Relaxed structures from a DFT study of a free-standing (010) film of 6 cation layers cut from brookite (Pbca) TiO2; indexed on a 9.2 × 5.4 × 5.1 Å cell, with 2 H2O taken up on each face per 47 Å² cell

They can include metastable forms, forms that only their symmetry keeps from distorting, and reference structures, such as a clean host or a free molecule. Many lattices were held, and may come from another functional. Learned potentials proposed many of the starting structures, and made any amorphous part.

A film (8 H, 52 O and 24 Ti atoms), relaxed in r2SCAN+rVV10:
84
Lattice="5.1229 0 0 0 9.1668 0 0 0 33.1" pbc="T T F"
H 4.901 6.127 7.02
O 0.528 6.465 7.519
H 0.905 8.218 7.602
O 0.816 0.011 7.814
H 4.984 0.148 7.996
O 3.348 0.02 8.871
O 4.222 4.67 8.881
H 3.451 5.277 9.02
O 0.338 2.158 9.079
Ti 1.869 1.073 9.331
Ti 0.734 5.894 9.298
O 2.44 6.568 9.317
Ti 4.559 3.241 10.153
Ti 3.246 7.963 10.249
O 2.832 2.419 10.254
O 4.962 7.077 10.342
O 1.03 4.417 10.449
O 1.598 9.082 10.635
O 3.527 4.497 11.632
O 4.198 9.066 11.663
O 0.217 2.454 11.832
Ti 1.912 3.443 11.885
O 2.375 7.078 11.924
Ti 0.695 7.975 12.059
Ti 4.413 1.212 12.961
O 2.754 2.108 13.036
Ti 3.261 5.731 12.965
O 4.937 6.684 13.087
O 1.618 4.665 13.243
O 0.94 0.088 13.322
O 3.504 0.097 14.376
O 4.181 4.667 14.38
O 0.189 2.12 14.576
O 2.374 6.683 14.607
Ti 1.871 1.19 14.682
Ti 0.713 5.766 14.691
Ti 4.429 3.396 15.694
Ti 3.27 7.987 15.696
O 2.756 2.471 15.791
O 4.945 7.054 15.787
O 0.951 4.486 15.998
O 1.63 9.081 16.007
O 3.513 4.486 17.104
O 4.191 9.08 17.095
O 0.194 2.471 17.311
O 2.384 7.054 17.315
Ti 1.868 3.397 17.408
Ti 0.708 7.987 17.407
Ti 4.432 1.191 18.42
Ti 3.275 5.766 18.411
O 2.751 2.12 18.526
O 4.936 6.682 18.495
O 0.942 0.097 18.727
O 1.62 4.667 18.722
O 3.501 0.088 19.78
O 4.18 4.665 19.859
O 2.376 6.684 20.015
Ti 1.851 1.212 20.141
O 0.193 2.107 20.066
Ti 0.7 5.73 20.137
Ti 3.257 7.975 21.042
Ti 4.474 3.443 21.218
O 4.937 7.078 21.178
O 2.778 2.454 21.27
O 1.636 9.065 21.439
O 0.966 4.498 21.471
O 4.16 9.082 22.467
O 3.591 4.417 22.652
O 0.27 2.419 22.848
O 2.401 7.077 22.759
Ti 1.997 3.242 22.949
Ti 0.685 7.963 22.853
Ti 4.43 1.074 23.771
Ti 3.296 5.895 23.803
O 5.002 6.568 23.785
O 2.899 2.158 24.023
H 0.89 5.277 24.083
O 0.786 0.02 24.231
O 1.661 4.671 24.222
H 2.423 0.15 25.106
O 3.378 0.012 25.288
H 3.465 8.219 25.499
O 3.088 6.47 25.581
H 2.337 6.135 26.08

A film (8 H, 52 O and 24 Ti atoms), relaxed in r2SCAN+rVV10:
84
Lattice="5.1229 0 0 0 9.1668 0 0 0 33.1" pbc="T T F"
H 2.751 1.691 6.984
O 2.014 1.957 7.543
H 1.657 3.657 7.642
O 1.74 4.628 7.831
H 2.694 4.774 8.001
O 3.435 0.14 8.945
O 4.351 4.63 8.929
O 2.247 6.76 9.116
H 4.584 1.201 9.18
Ti 1.982 1.271 9.306
O 0.11 1.95 9.345
Ti 0.731 5.698 9.367
Ti 3.158 7.914 10.143
Ti 4.436 3.473 10.336
O 4.877 7.028 10.283
O 2.756 2.509 10.374
O 1.531 9.033 10.506
O 0.993 4.507 10.662
O 3.502 4.502 11.692
O 4.156 9.089 11.672
O 2.345 7.049 11.868
Ti 0.669 8.028 11.905
O 0.204 2.508 11.96
Ti 1.874 3.39 12.098
Ti 4.434 1.145 13.001
Ti 3.261 5.846 13
O 2.763 2.112 13.127
O 4.929 6.7 13.07
O 0.95 0.089 13.279
O 1.628 4.681 13.349
O 3.509 0.088 14.415
O 4.186 4.685 14.409
O 0.197 2.103 14.644
O 2.381 6.71 14.609
Ti 1.857 1.177 14.726
Ti 0.691 5.775 14.713
Ti 4.422 3.408 15.717
Ti 3.269 7.988 15.743
O 2.748 2.466 15.829
O 4.939 7.064 15.82
O 0.939 4.501 16.036
O 1.619 9.072 16.04
O 3.505 4.488 17.133
O 4.184 9.084 17.136
O 2.375 7.049 17.343
O 0.184 2.48 17.353
Ti 1.857 3.397 17.432
Ti 0.699 7.987 17.451
Ti 3.264 5.759 18.445
Ti 4.424 1.202 18.457
O 4.928 6.682 18.529
O 2.743 2.124 18.562
O 0.938 0.099 18.762
O 1.615 4.667 18.758
O 3.495 0.091 19.816
O 4.172 4.665 19.894
O 2.367 6.687 20.047
O 0.185 2.108 20.104
Ti 1.845 1.214 20.177
Ti 0.694 5.73 20.172
Ti 3.25 7.977 21.076
O 4.929 7.078 21.212
O 2.77 2.456 21.307
Ti 4.465 3.444 21.255
O 0.957 4.498 21.506
O 1.629 9.066 21.474
O 4.152 9.083 22.502
O 3.583 4.418 22.689
O 2.393 7.077 22.794
O 0.262 2.42 22.885
Ti 0.676 7.963 22.887
Ti 1.989 3.242 22.987
Ti 4.422 1.073 23.808
Ti 3.287 5.896 23.839
O 4.993 6.568 23.819
O 2.891 2.159 24.061
H 0.881 5.278 24.119
O 0.778 0.019 24.267
O 1.652 4.671 24.259
H 2.415 0.15 25.143
O 3.369 0.012 25.324
H 3.457 8.218 25.535
O 3.08 6.47 25.617
H 2.329 6.135 26.116

A film (8 H, 52 O and 24 Ti atoms), relaxed in r2SCAN+rVV10:
84
Lattice="5.1229 0 0 0 9.1668 0 0 0 33.1" pbc="T T F"
H 2.867 1.301 6.995
H 4.831 5.831 6.996
O 2.182 1.714 7.528
O 0.391 6.262 7.519
O 3.522 9.137 8.947
H 4.306 0.571 9.011
O 4.155 4.552 8.954
H 3.373 5.154 9.018
Ti 1.908 1.252 9.266
O 0.167 1.898 9.296
Ti 0.653 5.83 9.266
O 2.39 6.484 9.295
Ti 4.535 3.232 10.288
Ti 3.146 7.817 10.285
O 2.795 2.389 10.383
O 1.009 4.339 10.44
O 4.886 6.976 10.376
O 1.55 8.923 10.439
O 3.513 4.482 11.674
O 4.167 9.066 11.673
O 0.191 2.484 11.954
Ti 1.882 3.441 11.975
O 2.368 7.068 11.951
Ti 0.678 8.025 11.971
Ti 4.387 1.16 13.004
Ti 3.294 5.747 13.005
O 2.74 2.12 13.1
O 4.942 6.702 13.094
O 0.952 0.102 13.281
O 1.606 4.687 13.281
O 3.501 0.088 14.402
O 4.179 4.673 14.402
O 0.178 2.098 14.635
O 2.383 6.684 14.633
Ti 1.852 1.201 14.706
Ti 0.709 5.791 14.704
Ti 4.425 3.403 15.724
Ti 3.261 7.987 15.734
O 2.747 2.47 15.823
O 4.938 7.061 15.815
O 0.943 4.494 16.017
O 1.617 9.076 16.023
O 3.505 4.496 17.126
O 4.183 9.091 17.123
O 0.183 2.487 17.345
O 2.376 7.062 17.343
Ti 1.857 3.41 17.426
Ti 0.7 8 17.435
Ti 4.421 1.204 18.449
Ti 3.269 5.772 18.439
O 4.928 6.693 18.522
O 2.742 2.132 18.554
O 1.613 4.678 18.748
O 0.936 0.109 18.752
O 3.494 0.099 19.806
O 4.172 4.674 19.885
O 2.369 6.694 20.041
O 0.184 2.117 20.096
Ti 1.844 1.225 20.167
Ti 0.694 5.741 20.163
Ti 3.25 7.986 21.069
Ti 4.466 3.453 21.246
O 4.929 7.089 21.204
O 2.771 2.466 21.298
O 0.958 4.508 21.497
O 1.629 9.076 21.465
O 4.153 9.094 22.492
O 3.583 4.429 22.679
O 2.394 7.089 22.786
O 0.263 2.432 22.877
Ti 0.678 7.975 22.878
Ti 1.989 3.254 22.978
Ti 4.422 1.085 23.798
Ti 3.29 5.907 23.829
O 4.996 6.58 23.811
O 2.892 2.171 24.052
H 0.884 5.29 24.111
O 0.778 0.032 24.257
O 1.654 4.683 24.25
H 2.415 0.162 25.132
O 3.37 0.023 25.313
H 3.457 8.229 25.524
O 3.082 6.483 25.607
H 2.331 6.148 26.105
